Calculated properties

the gas-phase dissociative ionization e⁻ + Si(NH2) → Si⁺ + NH2 + 2 e⁻ | PBE0-D3(BJ)//ωB97X-D3(BJ) (remark: not checked against measurements) | 0 K thermochemical limit for the reaction 12.53 eV
hydrogenated amorphous silicon nitride (SiN:H) with 20% H (modelled as Si44N62H26), reaction Si-N + H2S → Si-SH + H-N of one molecule with one Si-N bond, at one 1.77 Å bond picked as typical, with the attacked Si bonded to 1 H and 3 N, and the leaving N to 3 Si at angles of 106° and 126° to the bond | r2SCAN+rVV10 (remark: not checked against measurements; the glass is a bond-switching model) | energy of the molecular precursor state relative to the gas-phase molecule plus the empty glass 1.32 eV
In on B's site in free-standing monolayer h-BN | HSE (remark: the conduction band edge is a weakly bound state; such values missed their lab check) | (0/-1) defect level below the bottom of the conduction band 2.55 eV
a-Si3N4 with 4.3 NH2 sites and 4.3 NH sites per nm² of surface, F atom (bonded to Hf; accepting an H bond from N; F-Hf 1.95 Å) of intact adsorbed HfF4, coverage 0.86 per nm² | HSE06 ΔSCF on r2SCAN+rVV10 geometries (remark: not checked against measurements; one small patch, and a learned potential made the glass; the surface is metastable, as it has a lower form) | F 1s binding energy shift relative to F bonded to Hf in gas-phase HfF4 -3.63 eV
gaseous In(SH)3, name: tris(sulfanyl)indium | ωB97X-D3(BJ) | vibrational zero-point energy 0.767 eV | minimum harmonic frequency ω_min 81 cm⁻¹ | largest harmonic wavenumber 2754 cm⁻¹
wurtzite AlN alloyed with Mg and Ti at 16.7% and 16.7% of the cation sites, respectively, (0001) film at -1% biaxial strain, one quasi-random Al32Mg8Ti8N48 cell | r2SCAN+rVV10 | effective coordination number around Al 3.9 | average first-shell bond length of Al 1.886 angstrom | effective coordination number around Mg 3.9 | average first-shell bond length of Mg 2.038 angstrom | effective coordination number around Ti 3.9 | average first-shell bond length of Ti 1.913 angstrom
a free-standing (110) film of 8 cation layers cut from tetragonal (P42/nmc) HfO2, indexed on a 3.6 × 3.6 × 5.2 Å cell, with 2 × (O replaced by 2 F) on each face per 26 Å² cell | r2SCAN+rVV10 (remark: not checked against measurements; it may have no barrier to the lower form; only metastable) | expansion (+) or contraction (−) of the 7–8 cation layer spacing relative to bulk (numbering starts at the face with the higher vacuum level) 5.7 %
interstitial O in a stack of amorphous HfO2 and amorphous SiO2 between TiN(001) electrodes with 1.7 more O per nm², 3.2 Å inside the electrode from interface 1 (with the amorphous HfO2), 8.6×10¹³ per cm² | r²SCAN (remark: one site in one model; only its sign was checked against measurements) | change in n-type Schottky barrier height, ΔSBH_n (positive with rising EWF) -0.03 eV
amorphous InGaZnO4 of low density (5.53 g/cm³), O atom (bonded to 1 In, 1 Ga and 2 Zn; 3.79 Å from the defect) at an O vacancy (charge +2; the missing O was bonded to 1 Ga and 2 Zn; nearest metals Zn at 2.3 Å, Ga at 2.3 Å, Ga at 3.0 Å, Zn at 3.2 Å and Ga at 3.8 Å) | r²SCAN (remark: such values missed their lab check; a learned potential made the glass; includes a lasting rearrangement of the glass) | ¹⁷O quadrupole coupling constant (C_Q) 2.22 MHz | electric field gradient asymmetry parameter 0.50
bare NiAl(110), surface Ni atom (bonded to 6 Al and 4 Ni, and to Ga of the adsorbate; 0.2 Å below the adsorbate-free surface's top heavy atom; one of 2 alike) beside reacted GaMe3 (split into C2H6Ga (on Ni) and CH3 (on Al and Ni)), coverage 1.08 per nm² | PBEsol ΔSCF on r2SCAN+rVV10 geometries (remark: its lab check passed, but had no case like this; other products may be lower) | Ni 2p3/2 core-electron binding energy (CEBE) from EF on a scale anchored to one measured line 852.81 eV | EB(Ni 2p3/2) − EB(substrate Ni 2p3/2) -0.06 eV
InGaZnO4 (space group R3m) doped with 1.4×10²¹ cm⁻³ Sb on 11.1% of the Ga sites, crystal with Ga and Zn in separate layers, periodic array of neutral dopants, at the undoped r2SCAN lattice, no spin-orbit coupling | LAK on r2SCAN geometries (remark: not checked against measurements) | calculated average in-gap impurity band energy relative to the VBM 1.74 eV | calculated low-energy edge of the impurity band in the forbidden gap, measured from the VB top 1.22 eV | calculated maximum energy of the in-gap impurity band (IB), referenced to Ev 1.87 eV | occupied fraction of the impurity-derived gap states 100 % | Sb character of the in-gap impurity band 31 % | weight of the in-gap impurity band on the neighbors of Sb 46 %
clean W(110), reaction [C3H7O]* + HfCp(NMe2)3 → NMe2* + [C3H7O]Hf(C5H5)(NMe2)2 (HfCp(NMe2)3 = (cyclopentadienyl)tris(dimethylamido)hafnium) at a full inhibitor layer of isopropanol (bound by iPrOH → C3H7O* + ½ H2; 4.0 per nm²), less one molecule per cell,, 1.48 nm² cell | optB88-vdW//r2SCAN+rVV10 (remark: not checked against measurements) | reaction energy to the adsorbed products, relative to the separated reactants -0.84 eV | reaction energy including product desorption, relative to the separated reactants 0.19 eV
beta-SiC, silicon vacancy (V_Si), net spin 2 μB at charge 0 and 3 μB at charge -1, in a metastable form at charge 0 | r²SCAN (remark: may be a broken-symmetry spin state; such values missed their lab check) | E_rel (q = 0, from the q = -1 geometry) 0.21 eV | Huang–Rhys factor on the q = 0 potential energy surface, starting from the q = -1 structure 3.0 | effective vibrational energy ħΩ of the charge 0 state along the 0/-1 configuration coordinate 54 meV | E_rel (q = -1, from the q = 0 geometry) 0.21 eV | Huang–Rhys factor on the q = -1 potential energy surface, starting from the q = 0 structure 3.0 | effective vibrational energy ħΩ of the charge -1 state along the 0/-1 configuration coordinate 55 meV
an isolated pair of neutral Mg and Hf atoms, lowest electronic state found, spin-unrestricted | scalar-relativistic r2SCAN | number of unpaired electrons (nα − nβ) at r = 0.6 Å 2 | number of unpaired electrons (nα − nβ) at r = 0.7 Å 0.00 | number of unpaired electrons (nα − nβ) at r = 0.8 Å 0.00 | number of unpaired electrons (nα − nβ) at r = 0.9 Å 0.00 | number of unpaired electrons (nα − nβ) at r = 1 Å 4 | number of unpaired electrons (nα − nβ) at r = 1.1 Å 4
ordered Hf0.5Zr0.5O2 (Cmmm, orthorhombic), gadolinium replacing zirconium (Gd_Zr) | DD-RSH-CAM (remark: a lower state may be missing; this method missed its lab check; 4f levels left out) | (0/-1) defect level above the top of the valence band 1.30 eV | (0/-1) defect level below the bottom of the conduction band 5.15 eV
gaseous FeH2(CO)4, name: tetracarbonyldihydridoiron | ωB97M-V//ωB97X-D3(BJ) (remark: not checked against measurements; far from the other functionals) | adiabatic electron affinity including structural rearrangement of the anion 0.36 eV